Calculated properties

## BaPtPdIn2 (100) surface [P4/nmm, no. 129], 9.5 Å slab
DFT-r2SCAN results
remark: doubtful: the cells may differ in a second way, such as a distortion that only some of them made, so their differences needn't come from the stated change
density of states within about 0.2 eV of the Fermi level: 0.520 states/eV per atom

## Fe3Ga, thin (10-10)-oriented layer, thickness t ≈ 13 Å
DFT-PBEsol results
density of states within about 0.2 eV of the Fermi level: 0.950 states/eV per atom
spin polarisation near the Fermi level: -5.47 %
largest spin moment on one atom: 2.374 μB

## Sc4Rh2AuCu (10-10) surface [R-3m, no. 166], 4.0 Å slab
DFT-PBEsol results
density of states within about 0.2 eV of the Fermi level: 0.798 states/eV per atom

## Ag3Cu [P4/mmm, no. 123]
MS1 results
density of states within about 0.2 eV of the Fermi level: 0.275 states/eV per atom
mean Fermi velocity: 10.23 10⁵ m/s

## La4Sc (101) surface [I4/mmm, no. 139], 3.6 Å slab
DFT-HSE06 results
density of states within about 0.2 eV of the Fermi level: 1.983 states/eV per atom

## RhPt4, thin (110)-oriented layer, ~9 Å thick ({210} of the parent cubic lattice)
DFT-r2SCAN results
density of states within about 0.2 eV of the Fermi level: 1.568 states/eV per atom

## FeCo5Ni2 (100) surface [I4/mmm, no. 139], 5.2 Å slab
DFT-HSE06 results
remark: doubtful: the cells may be in different spin or electronic states, so their differences needn't come from the stated change
density of states within about 0.2 eV of the Fermi level: 0.182 states/eV per atom
spin polarisation near the Fermi level: 22.95 %

## InBi [P4/nmm, no. 129]
DFT (LDA) results
density of states within about 0.2 eV of the Fermi level: 0.297 states/eV per atom
mean Fermi velocity: 6.517 10⁵ m/s

## CuSn4 (101) surface [P4/nbm, no. 125], 6.4 Å slab
r2SCAN+SOC results
density of states within about 0.2 eV of the Fermi level: 0.420 states/eV per atom

## La2CuAl6Si4 [R-3m], (10-11) surface, 7.2 Å film
HSEsol results
density of states within about 0.2 eV of the Fermi level: 0.243 states/eV per atom

## Sc4NS [C2/m], (010) surface, 8.4 Å film
DFT-HSE06 results
density of states within about 0.2 eV of the Fermi level: 0.631 states/eV per atom

## ordered Hf0.5Ti0.5C, thin (100)-oriented layer, ~10 Å thick ({110} of the parent cubic lattice)
HISS results
density of states within about 0.2 eV of the Fermi level: 0.198 states/eV per atom

## TiAl (10-11) surface [R-3m, no. 166], 10.0 Å slab
DFT (LDA) results
density of states within about 0.2 eV of the Fermi level: 0.998 states/eV per atom

## RhCo (10-10) surface [P-3m1, no. 164], 11.3 Å slab
DFT-HSE06 results
density of states within about 0.2 eV of the Fermi level: 0.497 states/eV per atom
spin polarisation near the Fermi level: -25.60 %
largest spin moment on one atom: 2.315 μB

## Mg3Au2Ag2 (0001) surface [R-3m, no. 166], 6.7 Å slab
DFT (LDA) results
density of states within about 0.2 eV of the Fermi level: 0.321 states/eV per atom

## W3Cr2 (110) surface [P4/mmm, no. 123], 4.3 Å slab
r2SCAN+rVV10 results
density of states within about 0.2 eV of the Fermi level: 1.057 states/eV per atom